Simulation summary

DD-PBE0 on HSE06 geometries predicts that Au on Ge's site in diamond-cubic Ge in Fd-3m (at the measured lattice, charge 0, spin 1/2, about Cs symmetry, nucleus: Ge with 3 Ge at 2.41 to 2.47 Å and 1 Au at 2.48 Å, 3.89 Å from the atom with the most spin) (remark: sensitive to the k-mesh; rough, as it's sensitive to the k-mesh; the isotropic part lacks core polarization) has an isotropic ⁷³Ge hyperfine coupling a of 2.37 MHz and an axial ⁷³Ge hyperfine coupling b (A∥ = a + 2b) of 0.28 MHz.

HSE06 hybrid DFT predicts that a rhodium atom occupying a germanium lattice site (Rh(Ge)) in argutite (GeO2) (charge +1, spin 1, about D2h symmetry, nucleus: Ge with 6 O at 1.87 to 1.95 Å, 3.47 Å from the atom with the most spin, mean of 4 alike) (remark: the isotropic part lacks core polarization) has an isotropic ⁷³Ge hyperfine coupling a of 0.97 MHz and an axial ⁷³Ge hyperfine coupling b (A∥ = a + 2b) of -0.03 MHz.

PBEsol on HSE06 geometries gives Tc on Si's site in zinc-blende SiGe in F-43m (an ordered alloy, charge 0, spin 1/2, about D2d symmetry, nucleus: Ge with 3 Si at 2.40 to 2.41 Å and 1 Tc at 2.42 Å, 2.42 Å from the atom with the most spin, mean of 4 alike) (remark: another electronic state than HSE06's; not a gapped ground state in this method; the isotropic part lacks core polarization) an isotropic ⁷³Ge hyperfine coupling a of 4.58 MHz and an axial ⁷³Ge hyperfine coupling b (A∥ = a + 2b) of 0.29 MHz.

DD-PBE0 on HSE06 geometries predicts that a germanium atom occupying a zirconium lattice site next to an aluminum atom occupying a zirconium lattice site (Ge(Zr)–Al(Zr)) in baddeleyite (ZrO2) (charge 0, spin 1/2, about C1 symmetry, nucleus: Ge with 4 O at 1.80 to 1.83 Å, part of the defect, 2.7 Å from the atom with the most spin) (remark: a lower, rearranged state exists; the isotropic part lacks core polarization) has an isotropic ⁷³Ge hyperfine coupling a of 3.56 MHz and an axial ⁷³Ge hyperfine coupling b (A∥ = a + 2b) of 0.15 MHz.

DD-PBE0 on HSE06 geometries predicts that Ge on La's site next to Ge on La's site in hexagonal La2O3 in P-3m1 (charge -1, spin 1/2, about C1 symmetry, nucleus: Ge with 3 O at 1.93 to 1.97 Å, part of the defect, 4.18 Å from the atom with the most spin) (remark: this charge is never the stable one; the isotropic part lacks core polarization) has an isotropic ⁷³Ge hyperfine coupling a of -0.28 MHz and an axial ⁷³Ge hyperfine coupling b (A∥ = a + 2b) of -0.04 MHz.

r²SCAN on HSE06 geometries gives a manganese atom occupying a gallium lattice site next to a germanium atom occupying a gallium lattice site (Mn(Ga)–Ge(Ga)) in wurtzite GaN in P63mc (charge 0, spin 5/2, about C1 symmetry, nucleus: Ge with 4 N at 1.83 to 1.89 Å, part of the defect, 3.21 Å from the atom with the most spin) (remark: the isotropic part lacks core polarization) an isotropic ⁷³Ge hyperfine coupling a of -2.25 MHz and an axial ⁷³Ge hyperfine coupling b (A∥ = a + 2b) of -0.07 MHz.